Calculated properties

Crystal  Space group  Case  Theory  Remark  Result
alpha-quartz SiO₂  P3₂21, no. 154  interstitial Ir atom, charge 0, spin 1/2, about C1 symmetry, nucleus: O with 2 Si at 1.61 to 1.63 Å, 2.91 Å from the atom with the most spin  HSE06  -  ¹⁷O principal hyperfine coupling constant (smallest in magnitude) -5.22 MHz; principal component of A(¹⁷O) with the second-largest magnitude -5.28 MHz; ¹⁷O HFC principal value Aii (greatest in magnitude) -12.4 MHz; core contribution to the ¹⁷O Fermi contact term 1.57 MHz
AlN(0001) with three NH₂ and one NH₃ per four outermost Al atoms, one on each  -  reacted ClF3 (split into ClF2 (with no bond to the surface) and F (on H)), adsorbate coverage of 1.00 per nm²  r2SCAN on r2SCAN+rVV10 geometries  the slab has an unscreened polarization field; other products may be lower  change in the vacuum energy level from the adsorbate-free to the adsorbate-covered surface 2.33 eV
P at the In site near the interface of pseudomorphic In₀.₅Ga₀.₅As on an InP(001) substrate  -  1.0 Å into the InP from interface 1, at a site bonded to 2 As + 2 P, Fermi level at the VBM of In0.5Ga0.5As, against black P and tetragonal In  HISS  one site in one model; a hybrid's energy for a metal is a doubtful reference; not checked against measurements  defect formation energy E_f for q = +2 1.81 eV; defect formation energy E_f for q = +1 2.37 eV; defect formation energy E_f for q = 0 3.13 eV; defect formation energy E_f for q = -1 4.50 eV
2H-WSe₂ (space group P63/mmc) with Sn replacing 4.17% of the W atoms (6.7×10²⁰ cm⁻³)  -  layered bulk, ordered neutral dopant array, undoped-host r2SCAN+rVV10 cell, -6m2 site, no SOC  TASK on r2SCAN+rVV10 geometries  not checked against measurements; another form is close in energy, and other methods may prefer it  conduction valley energy at k = K + 0.25(H − K) relative to the CBM in the undoped host 0.096 eV; change on doping of the conduction-band valley energy at 0.25 from K to H relative to EC -0.017 eV; energy of the K valence-band valley below the valence-band maximum in the undoped host 0.222 eV
amorphous In-Ga-O with In:Ga = 1:2  -  O atom (neighbours Ga at 2.04 Å (which has 5 O), In at 2.14 Å (5 O), In at 2.26 Å (6 O), In at 2.26 Å (5 O); 2.24 Å from the defect) at an O vacancy (charge +2; the missing O was bonded to 3 In and 1 Ga; nearest metals In at 2.3 Å, In at 2.3 Å, Ga at 2.5 Å, In at 2.9 Å and Ga at 3.6 Å)  r²SCAN  such values missed their lab check; a learned potential made the glass; includes a lasting rearrangement of the glass  NQCC C_Q for ¹⁷O 1.67 MHz; EFG tensor asymmetry 0.64
transition state of the gas-phase protolysis SiF2(CH3)(N(CH3)2) + HF → SiF3N(CH3)2 + CH4  -  singlet-state reaction  ωB97X-D3(BJ)  -  absolute frequency of the imaginary mode 926 cm-1; length of the additional Si-H bond between the two reactants 1.81 angstrom; MBO of the extra Si–H bond between the two reactants 0.14; Hirshfeld charge of the first reactant fragment 0.04 e
amorphous indium gallium zinc oxide with an atomic ratio of In:Ga:Zn = 1:3:2  -  Ga atom (bonded to 4 O; 3.00 Å from the defect) at interstitial H (charge -1; as a hydroxyl; nearest metals Ga at 2.4 Å, Zn at 2.4 Å, In at 2.7 Å, Ga at 3.0 Å and Ga at 3.0 Å)  r²SCAN  not checked against measurements; a learned potential made the glass; metals trap two of the electrons, and in HSE06 such forms are almost never as stable as charge +1; without the cell's charged background, about 0.2 eV higher per unit of positive charge; with the core hole its sign may differ  Ga 1s BE shift (initial state only) vs. mean Ga BE of the defect-free film 0.06 eV; initial-state chemical shift of the Ga 1s XPS binding energy from the same atom's defect-free value 0.02 eV
scission of the Si-O bond of Si(CH₂Cl)(CH₃)₂-OSiH₃ by water in aqueous medium, with Si(CH₂Cl)(CH₃)₂-OSiH₃ a cluster model of a silylated oxide or low-k film  -  neat H₂O, 3 added explicit H₂O, associative route other than the lowest-lying one located  ωB97M-V/SMD//B3LYP-D4  this method missed its lab check  largest free energy barrier at 25 °C measured from the reactants or any preceding minimum 137.0 kJ mol⁻¹
gas-phase ligand-exchange reaction TiH₂I₂ + SiH₄ → TiH₃I + SiH₃I  -  -  CCSD(T)//ωB97X-D3(BJ)  not checked against measurements  298 K reaction enthalpy 135.6 kJ mol⁻¹
amorphous In-Ga-O with In:Ga = 1:5  -  O atom (neighbours Ga at 1.85 Å (which has 5 O), Ga at 1.87 Å (4 O), In at 2.16 Å (5 O)), no defects, quench #6, broadening = 1 eV, energy calibrated to expt. ZnO peak  LAK with a full core hole on r2SCAN geometries  such values missed their lab check; a learned potential made the glass  oxygen K-edge XAS onset (0.25 Mb cross-section threshold) 532.90 eV; normalized first moment of the O K-edge XAS spectrum over 528–548 eV 538.65 eV; location of the 1st of 4 maxima in the O K-edge absorption cross-section 534.5 eV; energy of the 2nd of 4 peaks in the O K-edge XANES 537.0 eV; energy of the 3rd of 4 absorption maxima at the oxygen K edge 541.0 eV; photon energy of the 4th of 4 absorption maxima at the oxygen K edge 545.3 eV
reaction Co(acac)2* → Co(CH3C(O)CHC(CH2)O)(acac)* + H* on Si-terminated CoSi2(111) precovered with 2.7 N(CH3)2 per nm²  -  1.49 nm² cell, acac: acetylacetonate  r2SCAN+rVV10//rev-vdW-DF2  the same calculation in rev-vdW-DF2 missed its lab check on clean surfaces' barriers; may be bound too weakly, as this method favours another spin  activation barrier relative to the adsorbed reactant 0.82 eV; apparent activation barrier, referenced to the gas-phase reactant -0.53 eV; transition-state energy relative to that on the clean surface, both referenced to the gas phase 0.95 eV
pristine Cu(111)  -  Sb atom (bonded to 3 N, and to 2 Cu of the surface) of intact adsorbed Sb(NMe2)3, adsorbate coverage of 1.14 per nm²  RPBE ΔSCF on r2SCAN+rVV10 geometries  its lab check passed, but had no case like this; its calibration, in a metal, may not carry over  Sb 3d5/2 core-level binding energy (CLBE, Fermi-level reference, aligned to one measured peak) 527.98 eV
HfO2  Pca21  C on O's site next to La on Hf's site, charge 0, spin 1/2, on the O site with 4 Hf at a mean 2.18 Å, about C1 symmetry, nucleus: O with 3 Hf at 2.01 to 2.22 Å, 2.81 Å from the atom with the most spin  PBEsol on HSE06 geometries  the electron may be partly the host's own  isotropic part of the ¹⁷O hyperfine tensor -6.31 MHz; anisotropic ¹⁷O hyperfine coupling constant b (A∥ = a + 2b) -4.27 MHz; nuclear quadrupole coupling constant of ¹⁷O 1.57 MHz; N↑ − N↓ in the atom's Voronoi cell 0.032 electrons
free-standing rock-salt (Fm-3m) GaN(100) slab with 8 cation layers  -  (2×2) cell, 2 HF(ads)/36 Å² on each side  r2SCAN+rVV10  not checked against measurements; the film left that phase as it relaxed, and what it became depends on the search  slab energy in excess of the bulk crystal and free HF at 0 K, divided by the total area of both surfaces -4.749 J/m²; 0 K formation energy E_form relative to wurtzite bulk (P63mc) and HF(g) 208.6 meV per cation; energy of adsorption on the initially bare film, per HF (negative when energetically favoured) -6.830 eV
MgZn₇Se₈  F-43m, no. 216  B at the Se position, ordered alloy, 16e site, 4 Zn neighbours at a mean 2.47 Å  r²SCAN  -  Bader charge of the B atom in charge state +3 0.46 e; Bader charge of the B atom in charge state 0 -0.41 e; Bader charge of the B atom in charge state -2 -0.67 e
bilayer of H-MoSTe (S-Mo-Te from the bottom) in AbA BaB stacking  -  anion positions in capital letters, lowest atomic plane first  LDA  not checked against measurements; rough, as the gap is nearly or fully closed  VBM relative to the vacuum level above -3.581 eV; CB edge position vs. top vacuum level -3.544 eV
In substituting for Hf near the a-HfO₂/a-InGa₃Zn₂O₈ interface  -  5.7 Å inside a-HfO₂ from interface #2, 7 oxygen neighbours, Fermi level at the amorphous InGa₃Zn₂O₈ VBM, relative to bulk tetragonal In and hcp Hf  HISS  one site in one model; not converged with the cell's size; a hybrid's energy for a metal is a doubtful reference; not checked against measurements  defect formation energy E_f for q = +1 6.45 eV
otherwise uncovered (10-10) surface of InN  -  reaction H* + H* → H2(g) (recombinative desorption) at two top atoms that face each other across a trough (In-H and N-H), 1.61 nm² surface cell  rev-vdW-DF2//r2SCAN+rVV10  not checked against measurements  reaction energy to the separated products 1.44 eV; pre-desorption reaction energy (to adsorbed products) 1.35 eV; desorption energy of the gaseous product 0.09 eV
zinc-blende BP  F-43m  interstitial Si  r2SCAN with HSE06 band edges  a lower state may be missing; an unsure finite-size correction; unreliable, as a larger cell changes the relaxation energy greatly  Franck–Condon shift for electron capture at charge +2 0.58 eV
amorphous In-Ga-Zn oxide (In:Ga:Zn = 1:3:6)  -  Ga atom (bonded to 4 O; 3.36 Å from the defect) at interstitial H (charge -1; as H on metal; nearest metals Zn at 1.6 Å, Zn at 1.8 Å, Zn at 2.6 Å, Ga at 2.9 Å and Ga at 3.4 Å)  r²SCAN  not checked against measurements; a learned potential made the glass; usually not the lowest form at this charge; includes a lasting rearrangement of the glass; without the cell's charged background, about 0.2 eV higher per unit of positive charge; with the core hole its sign may differ  Ga 1s BE shift (initial state only) vs. mean Ga BE of the defect-free film 0.07 eV; initial-state chemical shift of the Ga 1s XPS binding energy from the same atom's defect-free value 0.03 eV
NbN  P-6m2, no. 187  interstitial Ni atom  RPBE on r2SCAN geometries  not checked against measurements  solution energy of Ni relative to bulk Ni 5.75 eV
reaction Ru(PhEt)(chd)* → Ru(PhEt)* + chd* on Ru(10-15) precovered with 5.9 NH per nm²  -  1.69 nm² cell, PhEt: ethylbenzene, chd: 1,3-cyclohexadiene  harmonic transition-state theory on r2SCAN+rVV10//rev-vdW-DF2  the same calculation in rev-vdW-DF2 missed its lab check on clean surfaces' barriers; the layer rearranges into a higher form than its reference, and a lower one may exist; the search may have missed a lower arrangement of the layer; no saddle, as the path falls straight to the products; may be too fast, as any rise to the separated fragments isn't counted  log10 γ (reaction probability per gas-phase collision with the surface, no blocking by the layer, 300 °C) 0.0
gas-phase proton-transfer ligand exchange between RuOF₄ and HN(CH₃)₂ forming RuO(N(CH₃)₂)F₃ + HF  -  -  ωB97X-D3(BJ)  -  new Ru–N bond length in the first product 1.82 angstrom; Mayer bond order between the newly bonded Ru and N atoms in the first product 1.20; Hirshfeld charge q(Ru) in the first product 0.90 e; d(H–F) of the new bond in the second product 0.93 angstrom; Mayer bond order between the newly bonded H and F atoms in the second product 0.97
zinc-blende CdTe  -  Os at the Cd position, N↑ − N↓ equivalent to 0 μB at q = +2 and 1 μB at q = +1  HSE06  such barriers missed their lab check, and real ones can be far lower  Marcus barrier for electron capture in charge state +2 0.55 eV; ΔEb for hole capture, q = +1 (classical, from potential energy curves along the configuration coordinate) 0.03 eV; hole capture barrier from Marcus theory (initial charge state +1) 0.03 eV
amorphous Ga-Zn-O with Ga:Zn = 2:1  -  O atom (bonded to 2 Ga and 1 Zn at 1.82 to 1.95 Å), defect-free, melt-quenched sample 3  LAK on r2SCAN geometries  such values missed their lab check; a learned potential made the glass  NQCC C_Q for ¹⁷O 4.57 MHz
Si dangling bond (backed by three O) with added O near the interface of SiO2 on Si(110)  -  within non-crystalline SiO₂, 4.3 Å from interface no. 2  r²SCAN  one site in one model; the site was built around H, so may be tight; a lower structure may be missing; not checked against measurements  energy of the passivation reaction with respect to free O₂ molecules, for a Fermi level at the center of the Si bandgap (negative values exothermic) -2.90 eV; passivation reaction energy (negative if exothermic) from H₂O, releasing H₂, Fermi level at mid-gap of Si -0.42 eV
(110) facet of α-PdCl₂  -  reaction Pd(Me2amd)* + Cl* + H(Me2amd)(g) → Pd(Me2amd)2* + HCl(g) (Me2amd = N,N'-dimethylacetamidinate) at a top Pd atom (originally bonded to 4 Cl), 1.55 nm² surface cell  rev-vdW-DF2//r2SCAN+rVV10  not checked against measurements  reaction energy of ligand uptake 0.14 eV
the reactant complex of the gas-phase abstraction Ga(C2H5)3 + Cl → Ga(C2H4)(C2H5)2 + HCl  -  doublet  PW6B95-D3(BJ)//ωB97X-D3(BJ)  not checked against measurements  ΔH_298 with respect to the isolated reactants -214.4 kJ mol⁻¹
α-quartz GeO₂  P3₁21, no. 152  Al at the Ge position, charge 0, spin 1/2, about C1 symmetry, nucleus: Ge with 4 O at 1.71 to 1.75 Å, 3.48 Å from the atom with the most spin  r2SCAN on HSE06 geometries  HSE06, which gave the structure, may spread the hole too far; the isotropic part lacks core polarization  a_iso(⁷³Ge) 1.72 MHz; ⁷³Ge anisotropic hf coupling A_aniso (A∥ = A_iso + 2A_aniso) -0.06 MHz
zinc-blende GaAs  F-43m  Be on Ga's site next to a vacancy of As, charge -1, spin 1/2, about Cs symmetry, nucleus: As with 4 Ga at 2.45 to 2.49 Å, 2.49 Å from the atom with the most spin  HSE06  this charge is never the stable one; the isotropic part lacks core polarization; in a test radical the isotropic part was over 25% off the all-electron value  ⁷⁵As principal hyperfine coupling constant of smallest magnitude 109 MHz; ⁷⁵As hyperfine principal component A2 (ordered by magnitude) 112 MHz; arsenic-75 hyperfine tensor eigenvalue with the largest absolute value 159 MHz
tungsten substituted for aluminum at the coincidence interface of NiAl(110) and oxygen-terminated alpha-quartz SiO₂(0001)  -  1.74 nm² of interface per solute atom, surface cell ratio 15:8, relative rotation 30°, residual SiO₂ strain 2.9% / 0.8%  RPBE  the same calculation in r2SCAN missed its lab check; an idealized interface, with no sites tried inside the SiO2; the partner has distorted; the conductor would break within itself first; the fracture surfaces are metastable; the bare oxygen-rich face may have a lower form  effect of solute on work of separation, per solute atom, Rice-Wang (positive = cohesion-enhancing, negative = embrittling), NiAl-side fracture surface carrying the solute 0.22 eV
MgO  Fm-3m, no. 225  Hg at the Mg position, charge +1, spin 1/2, about D4h symmetry, nucleus: Mg with 6 O at 2.06 to 2.14 Å, 3.03 Å from the atom with the most spin, mean of 4 alike  r2SCAN on HSE06 geometries  the isotropic part lacks core polarization  ²⁵Mg Fermi contact term a_iso 0.98 MHz; ²⁵Mg axial hyperfine parameter b (A∥ = a + 2b) 0.06 MHz